Simulation summary

Task: estimate the DFT (r2SCAN) result for Mo on the Ni site at the (101) twin boundary in MnP-type NiSi (most stable site, solute coverage of 1 atom per 1.01 nm²).
Answer: closest Mo-Si separation at the solute atom 2.37 Å, closest Mo-Ni separation at the solute atom 2.73 Å, Bader charge on the Mo solute atom 0.45 e, Hirshfeld magnetic moment on the Mo solute atom 0.35 Bohr magnetons and V<sub>Voronoi</sub> of the Mo solute 14.8 Å3